Within r²SCAN, the (Zn_Al–Mg_Al) defect complex in alpha-aluminum oxide (energetically preferred configuration in each charge state) (remark: the supercell may bias an open shell's anisotropy; not checked against measurements) is found to have a P_min (q = 0), lowest principal value of the elastic dipole tensor P_ij (P > 0 for expansion) of 11.4 eV, a middle principal value of the elastic dipole tensor P_ij at q = 0 (positive = expands the crystal) of 13.2 eV and a highest principal component of the elastic dipole tensor, P_max (charge state 0, positive for expansion of the host) of 14.2 eV.
Within HSE06, the (Ta_Zr–Mg_Zr) defect complex in monoclinic zirconium dioxide (space group P2₁/c, #14) (energetically preferred configuration in each charge state) (remark: not checked against measurements) is found to have a lowest of the three principal elastic dipole components, charge -1, Fermi level pinned to the VBM (positive = lattice dilation) of -8.6 eV, an intermediate principal double-force moment of the defect (elastic dipole, positive = expansive), charge -1, Fermi level at the top of the valence band of -5.4 eV and a highest principal component of the elastic dipole tensor, P_max (charge state -1, Fermi level at the valence band maximum, positive for expansion of the host) of -3.2 eV.
The (Ta_Hf–Sc_Hf) defect complex in ordered Hf₀.₅Zr₀.₅O₂ (space group Pc, #7) (ordered alloy, ground-state structure in each charge state) was studied in HSE06 (remark: the supercell may bias an open shell's anisotropy; not checked against measurements), where its lowest of the three principal elastic dipole components, charge +1, Fermi level pinned to the VBM (positive = lattice dilation) equals -6.4 eV, its intermediate principal double-force moment of the defect (elastic dipole, positive = expansive), charge +1, Fermi level at the top of the valence band equals -2.8 eV and its highest principal component of the elastic dipole tensor, P_max (charge state +1, Fermi level at the valence band maximum, positive for expansion of the host) equals -2.1 eV.
Within r²SCAN, S on O's site next to a vacancy of Hf in monoclinic HfO2 (space group P21/c) (in its lowest form at each charge) (remark: not checked against measurements) is found to have a lowest of the three principal elastic dipole components, charge -4, Fermi level pinned to the VBM (positive = lattice dilation) of 4.2 eV, an intermediate principal double-force moment of the defect (elastic dipole, positive = expansive), charge -4, Fermi level at the top of the valence band of 11.8 eV and a highest principal component of the elastic dipole tensor, P_max (charge state -4, Fermi level at the valence band maximum, positive for expansion of the host) of 25.0 eV.
Within DD-r2SCAN, the (Si_C–F_C) defect complex in 4H-silicon carbide (energetically preferred configuration in each charge state) (remark: not checked against measurements) is found to have a lowest of the three principal elastic dipole components, charge +1, Fermi level pinned to the VBM (positive = lattice dilation) of 10.6 eV, an intermediate principal double-force moment of the defect (elastic dipole, positive = expansive), charge +1, Fermi level at the top of the valence band of 27.4 eV and a highest principal component of the elastic dipole tensor, P_max (charge state +1, Fermi level at the valence band maximum, positive for expansion of the host) of 43.0 eV.
Within r²SCAN, Mg on C's site next to O on C's site in C (space group Fd-3m) (in its lowest form at each charge) is found to have a lowest of the three principal elastic dipole components, charge -1, Fermi level pinned to the VBM (positive = lattice dilation) of 23.1 eV, an intermediate principal double-force moment of the defect (elastic dipole, positive = expansive), charge -1, Fermi level at the top of the valence band of 30.3 eV and a highest principal component of the elastic dipole tensor, P_max (charge state -1, Fermi level at the valence band maximum, positive for expansion of the host) of 52.3 eV.
Within HSE06, the (Kᵢ–Al_Si) defect complex in quartz (silica) (space group P3₂21, #154) (energetically preferred configuration in each charge state) (remark: depends on the cell's size; not checked against measurements) is found to have a P_min (q = 0), lowest principal value of the elastic dipole tensor P_ij (P > 0 for expansion) of 5.9 eV, a middle principal value of the elastic dipole tensor P_ij at q = 0 (positive = expands the crystal) of 7.0 eV and a highest principal component of the elastic dipole tensor, P_max (charge state 0, positive for expansion of the host) of 13.0 eV.